Calculated properties

1. the fifth transition state in the aqueous cleavage of the Si-N bond of Si(NH2)F2-NHSiH3 (a cluster model of silicon nitride) by water (helped by H3PO4), 3 further explicit waters, etchant at 1 mol/L, associative path; at this point: Si-O breaks: B3LYP-D4/C-PCM Si-N distance (bond to the leaving group) 1.919 Å, magnitude of the imaginary frequency 66 cm-1
2. indium gallium zinc oxide (InGaZnO4) in P2/m, Li_Zn–N_O center, Ga and Zn ordered in rows, charge +3, spin 1/2, on the O site with 2 Ga and 2 Zn at a mean 1.99 Å, about C1 symmetry, nucleus: Zn with 4 O at 1.93 to 2.16 Å, 3.01 Å from the atom with the most spin: PBEsol on HSE06 geometries quadrupole coupling eQVzz/h of ⁶⁷Zn 49.0 MHz, net spin on the atom (in its Voronoi cell) 0.004 electrons
3. cubic yttrium sesquioxide, point defect B_O, under the most favourable growth conditions for the dopant, Δμ_B = -0.95 eV and Δμ_O = -6.46 eV relative to the elemental phases: r2SCAN with HSE06 band edges (remark: an unsure finite-size correction; not checked against measurements) formation energy with Fermi level at valence band top (charge +5) -13.09 eV, formation energy with Fermi level at valence band top (charge +4) -10.63 eV
4. hydroxylated monoclinic ZrO2(-111), with 4.5 bridging OH per nm², tricarbonyl(trimethylenemethane)ruthenium adsorbed on a full inhibitor layer of 3-hexyne (bound by hexyne + H* → C6H11*; 3.0 per nm²), 1.33 nm² cell, gas at 10 Pa: transition-state theory on ωB97M-V//r2SCAN+rVV10 (remark: not checked against measurements; with estimated vibrations) log10 of the equilibrium fractional coverage by the intact molecule, ignoring reactions (250 °C) -9.5
5. Ge1 Rh3 Y2 in R-3m: LAK (remark: not checked against measurements) product ρλ of resistivity and mean free path (constant mean free path, along a) 19.9 ×10⁻¹⁶ Ω m², product ρλ of resistivity and mean free path (constant mean free path, along c) 8.28 ×10⁻¹⁶ Ω m², product ρλ of resistivity and mean free path (constant mean free path, averaged over directions) 13.6 ×10⁻¹⁶ Ω m²
6. [NiCl2(H2O)4] + Cl⁻ = [NiCl3(H2O)3]⁻ + H2O in water: ωB97M-V/SMD//B3LYP-D4 with 12 explicit outer waters (remark: this method missed its lab check; the method's mean absolute error on like measurements is 1.8 log units) log10 of the binding constant at 25 °C -2.9, standard Gibbs energy of reaction at 25 °C 16.7 kJ/mol
7. NiCp2 adsorbed on Ru(0001), with a full layer of H in fcc hollows, molecular adsorption, coverage 0.99 nm⁻²: r2SCAN+rVV10 (remark: not checked against measurements) adsorption energy (negative if bound) -0.75 eV
8. the reaction 7 AlH3(N(CH3)3)(g) + TiF4(g) → Al3Ti(s) + 4 AlH2F(g) + 7 N(CH3)3(g) + 13/2 H2(g): ωB97M(2) with measured sublimation enthalpies and rev-vdW-DF2's formation energy of the solid (remark: the same calculation in ωB97M-V missed its lab check) reaction enthalpy at 298 K 2.55 eV
9. GaEt3 adsorbed on dried amorphous SiO2, with strained, exposed Si and 1.4 free OH per nm², molecular adsorption, coverage 0.69 nm⁻²: r2SCAN+rVV10 (remark: this method missed its lab check; one small patch, and a learned potential made the glass; the surface is metastable, as it has a lower form; at best metastable, as a reacted form is lower in r2SCAN+rVV10) adsorption energy (negative if bound) -0.91 eV
10. diamond cubic elemental silicon in Fd-3m, N_Si–N_Si center, energetically preferred configuration in each charge state: hybrid DFT (HSE06) change in formation energy at a hydrostatic volume change of -1.5% (charge 0) -375 meV, change in formation energy at a hydrostatic volume change of +1.5% (charge 0) 358 meV, change in formation energy at -2% biaxial strain in the (001) plane in the most favourable orientation (charge 0) -658 meV, change in formation energy at +2% biaxial strain in the (001) plane in the most favourable orientation (charge 0) 574 meV, change in formation energy at -1% strain under uniaxial stress along [110] in the most favourable orientation (charge 0) -265 meV, change in formation energy at +1% strain under uniaxial stress along [110] in the most favourable orientation (charge 0) 21 meV
11. Nb_Si in NiSi(111) (Ni/Si-terminated, site depth 4.9 Å), crystal axes b, a, c in order of increasing length: r2SCAN+rVV10 on rescaled rev-vdW-DF2 geometries (remark: the same calculation in rev-vdW-DF2 missed its lab check on pure metals) substitution energy (Nb taken from solid Nb, Si returned to solid Si) 1.67 eV
12. pair of neutral Ca and Kr atoms in vacuum, screened-to-unscreened ratio of the internuclear potential, for the lowest state found: scalar-relativistic r2SCAN (remark: not checked against measurements) screening function (3.25 Å apart) 5.9e-05, screening function (3.5 Å apart) 4.11e-05, screening function (3.75 Å apart) 2.73e-05, screening function (4 Å apart) 1.65e-05
13. vacancy-compensated Ga-doped Pca2₁ Hf0.5Zr0.5O2, Ga on 6.25% of cation sites and vacancies on 1.56% of O sites, film orientation (001), biaxial strain -1%, one Hf15Zr15Ga2O63 SQS, switching path: uniform, via tetragonal: r2SCAN+rVV10 volume per cation site (at the transition state) 32.95 Å³, calculated band gap (at the transition state) 4.08 eV
14. Mo(321) with adsorbed cyclo-CH2CH2CH2CH2CHCH: r2SCAN+rVV10//rev-vdW-DF2 (remark: the same calculation in rev-vdW-DF2 missed its lab check on binding energies) harmonic free energy of adsorption at 10 Pa (200 °C) -0.95 eV, harmonic free energy of adsorption at 10 Pa (300 °C) -0.67 eV, harmonic free energy of adsorption at 10 Pa (400 °C) -0.40 eV
15. surface reaction TiF4* + SiCl3* ⟶ TiF3* + SiCl3F* on the Si-terminated C54-TiSi2(111) slab: RPBE//rev-vdW-DF2 (remark: a lower path, on which other bonds change too, may exist; further bonds break past the saddle) activation barrier from the separately adsorbed reactants 2.23 eV
16. otherwise H-covered Ge(001)-2×1, reaction Cl* + H* → HCl(g) (recombinative desorption; both atoms leave one Ge atom) with both atoms from the first of two neighbouring top atoms that aren't dimerised (GeH-Cl and GeH-H), 2.56 nm² cell: ωB97M-V//r2SCAN+rVV10 (remark: not checked against measurements) reaction energy (to the separated products) 1.63 eV, reaction energy (to the adsorbed products, before desorption) 1.48 eV, desorption energy of the gaseous product 0.15 eV
17. Al1 Hf1 in Cmcm, 0.2 atomic percent excess hafnium: RPBE + dilute-defect thermodynamics (remark: the same calculation in r2SCAN missed its lab check on diffusion in compounds; a lower path may exist) effective activation energy at 300 °C of diffusion by the Al antisite-vacancy pair, formation plus migration (along c) 7.07 eV, effective activation energy at 300 °C of diffusion by the divacancy, formation plus migration (along c) 4.98 eV
18. NiAl(110) slab with Al/Ni termination and a CH3O adsorbate layer, simulation cell of 0.94 nm² in the surface plane: RPBE//rev-vdW-DF2 (remark: not checked against measurements) mean formation energy per adsorbate (1.1 per nm², against CH4(g), H2O(g) and H2(g)) 0.98 eV, mean formation energy per adsorbate (3.2 per nm², against CH4(g), H2O(g) and H2(g)) 0.97 eV, mean formation energy per adsorbate (4.3 per nm², against CH4(g), H2O(g) and H2(g)) 0.97 eV, mean formation energy per adsorbate (5.3 per nm², against CH4(g), H2O(g) and H2(g)) 1.02 eV, mean formation energy per adsorbate (6.4 per nm², against CH4(g), H2O(g) and H2(g)) 1.04 eV, mean formation energy per adsorbate (7.5 per nm², against CH4(g), H2O(g) and H2(g)) 1.09 eV
19. a shorted capacitor of tetragonal (P4mm) BaTiO3 (001) between Pt(001) electrodes, 21 cation planes thick, ending in BaO, fcc Pt strained to fit the film, abrupt single-domain model: r2SCAN+rVV10 (remark: this method missed its lab check; includes any change in the interface's bonding) change in the electron barrier on polarization switching (pointing away from the electrode minus toward it) -0.46 eV, change in the electron barrier on polarization switching (pointing away from the electrode minus toward it, scaled to a thick film) -0.41 eV, effective screening length -0.053 Å
20. Si-O bond breaking by F⁻ in the water-solvated Si(CH3)3-OH cluster model of a low-dielectric-constant organosilicate, extra explicit waters: 3, etchant: 1 M, mechanism: associative: DLPNO-CCSD(T)/CBS//B3LYP-D4 plus ωB97M-V/SMD solvation (remark: this method missed its lab check; the change with temperature is unreliable) log10 of the Eyring rate per bond in s⁻¹ (80 °C, 1 mol/L of etchant) -3.7
21. WCl5 adsorbed on bare Co(0001), coverage 1.19 per nm², intact: rev-vdW-DF2 (remark: the same calculation in r2SCAN+rVV10 missed its lab check) adsorption energy (negative if bound) -3.89 eV
22. Hf-site La at the (011) head-to-tail 90° domain boundary in ferroelectric Pca21 HfO2, b↔c twin, twin operation (a,c,b), charge state -1, defect at (0, 0, 0) in the nonpolar parent cell, wall area 74 Å² per defect, O atoms remain in their cation tetrahedra during wall motion: PBEsol on r2SCAN+rVV10 geometries (remark: not checked against measurements) barrier for the same area of wall without the defect 0.079 eV
23. gas-phase reaction Cr(acac)3 + NH3 → Cr(NH2)(acac)2 + Hacac, acac: acetylacetonato: r2SCAN-D4//PBE0-D3(BJ) (remark: not checked against measurements; the saddle lies below the separated products; the barrier from the reactants' complex may be much higher) activation enthalpy at 298 K (one step, from separated reactants) 134.5 kJ/mol
24. carborundum (SiC) in P6_3mc, interstitial Cu at the triple Shockley stacking fault (5,3) on (0001), 4H polytype, Zhdanov stacking sequence running towards the silicon face, in the +1 charge state: HSE06 on r2SCAN geometries (VASP) (remark: not checked against measurements; uncertain by about 0.01 eV from the potential step across the fault) segregation energy (on the lowest site in or beside the fault, negative if bound, from the side of the polar fault on which the guest's energy is lower) 0.049 eV
25. aqueous conversion of [In(H2O)6]³⁺ (octahedral, singlet) to [In(H2O)7]³⁺ (capped trigonal prismatic, singlet), balanced with H2O(l): LC-ωPBE-D3(BJ)/SMD//B3LYP-D4 with no outer waters (remark: not checked against measurements) standard Gibbs energy change at 25 °C 23.9 kJ/mol
26. a-InZnO (In:Zn = 1:1), mean spectrum of 8 random O atoms, pristine structure from quench run 4, 1 eV line broadening, absolute energy scale set by the measured peak of ZnO: LAK with a full core hole on r2SCAN geometries (remark: not checked against measurements; a learned potential made the glass) peak cross-section of the O K-edge absorption (1st of 2 peaks) 0.87 Mb, peak cross-section of the O K-edge absorption (2nd of 2 peaks) 0.78 Mb
27. antipolar orthorhombic (Pbca) Hf0.5Zr0.5O2 with La on 6.25% of the cation sites and compensating vacancies on 1.56% of the O sites, clamped to the polar phase's (001) plane at -2% biaxial strain, in its own lowest orientation, one quasi-random Hf15Zr15La2O63 cell: DFT-PBEsol (remark: not checked against measurements) shortest edge of the pseudocubic cell 4.959 Å, middle edge of the pseudocubic cell 5.166 Å, longest edge of the pseudocubic cell 5.272 Å
28. amorphous oxide with a metal composition of In:Ga:Zn = 1:1:4, Zn atom (neighbours O at 1.94, 1.94 and 1.95 Å; H at 1.72 Å; nearest metal Zn at 3.00 Å; 1.72 Å from the defect) at interstitial H (charge 0; as H on metal; nearest metals Zn at 1.7 Å, Zn at 1.8 Å, Ga at 3.1 Å, Ga at 3.2 Å and Zn at 3.7 Å): HSE06 on r2SCAN geometries (remark: a learned potential made the glass; the structure isn't a minimum in HSE06; this form is never the stable one in HSE06) net s spin on the atom (in its PAW sphere) 0.004 electrons, net p spin on the atom (in its PAW sphere) 0.031 electrons, net d spin on the atom (in its PAW sphere) 0.040 electrons
29. amorphous In-Ga-Zn oxide (In:Ga:Zn = 1:3:2), O atom (bonded to 2 Ga and 1 Zn; 2.97 Å from the defect) at an O vacancy (charge 0; the missing O was bonded to 3 Ga; nearest metals Ga at 1.4 Å, Ga at 1.7 Å, Ga at 1.9 Å, Zn at 3.5 Å and Zn at 3.5 Å): LAK on r2SCAN geometries (remark: such values missed their lab check; a learned potential made the glass) quadrupole coupling C_Q of ¹⁷O 4.65 MHz
30. gaseous RuHCl, name: chlorohydridoruthenium: ωB97M-V//ωB97X-D3(BJ) (remark: a ground state's spin is unsure) change in the cation's energy on relaxing from the neutral's geometry -1.54 eV, change in the anion's energy on relaxing from the neutral's geometry -0.12 eV
31. SnO2:Ge (P42/mnm, 6.25% of the Sn sublattice, [Ge] = 1.7×10²¹ cm⁻³), periodically doped with neutral impurities, r2SCAN cell parameters from before doping, excluding SOC: TASK on r2SCAN geometries (remark: not checked against measurements) shift of the valence band edge on doping (aligned at the host's cores) 0.088 eV, spectral weight kept by the valence band edge 97 %, share of the valence band edge on Ge 0.0 %, shift of the conduction band edge on doping (aligned at the host's cores) -0.126 eV, spectral weight kept by the conduction band edge 99 %, share of the conduction band edge on Ge 4.6 %
32. short-circuited Mo(111)/Hf0.5Zr0.5O2(111)/Mo(111) capacitor with the film in the ferroelectric Pca2_1 phase, 6 cation planes thick, ordered alloy, bcc Mo strained to fit the film, abrupt single-domain model, polarization counted from cubic fluorite, planes counted from the interface that the polarization points away from: r2SCAN+rVV10 (remark: not checked against measurements; the electrode is strained by up to 7.2%) mean cation Bader charge in cation plane 1 2.52 e, mean cation Bader charge in cation plane 2 2.67 e, mean cation Bader charge in cation plane 3 2.67 e, mean cation Bader charge in cation plane 4 2.67 e, mean cation Bader charge in cation plane 5 2.67 e, mean cation Bader charge in cation plane 6 2.46 e